formula & system & functional & d$_{min}$(Cu–Cu) [angstrom] & max. Cu-Cu bond distance [angstrom] & interatomic distance of the Cu-Hf bond (substrate to adsorbate) [angstrom] \\
\hline
clean Cu(111) & surface Cu atom (bonded to 9 Cu, and to Hf of the adsorbate; level with the adsorbate-free surface's top heavy atom; one of 2 alike) beside intact adsorbed Hf(OtBu)4, coverage 0.67 per nm² & r2SCAN+rVV10 & 2.47 & 2.53 & 2.94 \\